{"formula": "Si0.5Ge0.5(100)-(2×1), with one H on each dimer atom", "case": "surface Si atom (bonded to 2 Si and Ge, and to F of the adsorbate; 2.9 Å below the adsorbate-free surface's top heavy atom) beside reacted ClF3 (split into Cl (on Si) and 3 × F (on Si)), coverage 0.82 per nm²", "xc": "HSE06 ΔSCF on r2SCAN+rVV10 geometries", "remark": "one random arrangement of the alloy; other products may be lower", "Si 2p3/2 XPS binding energy referred to the vacuum level of the surface before adsorption and calibrated to a single measured peak [eV]": 105.05, "Si 2p3/2 core-level shift with respect to the substrate line [eV]": 1.05}
{"formula": "bixbyite Y2O3", "case": "Al_Y–H_i complex, charge +1, C1 symmetry, local vibrational mode: the 3rd highest of 6, a bend or wag of H across its bond to O", "xc": "PBEsol at r2SCAN's lattice", "remark": "the structure may be metastable in r2SCAN", "ω_harm [1/cm]": 837}
{"formula": "otherwise clean GaAs(001)-c(4×4)α", "case": "reaction H* + H* → H2(g) (recombinative desorption) at the two atoms of one dimer (Ga-H and As-H), middle dimer in its block, cell area 1.28 nm²", "xc": "transition-state theory on rev-vdW-DF2//r2SCAN+rVV10", "remark": "r2SCAN+rVV10 missed its lab check on barriers; the surface rearranged as it relaxed", "log10 k (k in s⁻¹) at 400 °C": 4.7, "log10 k (k in s⁻¹) at 550 °C": 6.2, "log10 k (k in s⁻¹) at 700 °C": 7.3}
{"formula": "SiCl2 on an a-HfO2 surface with an OH density of 6.7 nm⁻²", "case": "coverage 0.84 × 10¹⁴ cm⁻², molecular state", "xc": "r2SCAN+rVV10", "remark": "one small patch, and a learned potential made the glass; a bond of the surface opens", "shortest adsorbate–surface Si–O distance [angstrom]": 1.67, "shortest H···Cl hydrogen-bond distance (surface O-H donor) [angstrom]": 2.20, "largest change in Si–Cl bond distance upon adsorption [angstrom]": 0.230}